Simulation summary

Tl₂SnCl₆ (thallium hexachlorostannate) in Fm3̄m, cubic, biaxial ε∥ = -3.6%, (001) plane | GW (G0W0 from PBE) | calculated VBM–CBM gap 4.13 eV
HgTe (mercury(II) telluride) in P3₂21, trigonal | PBE (remark: doubtful) | me* 0.48 m_0 [lab value: HgTe (F-43m): electron mass = 0.029 m_e (2e+15 carriers per cm³, bulk)]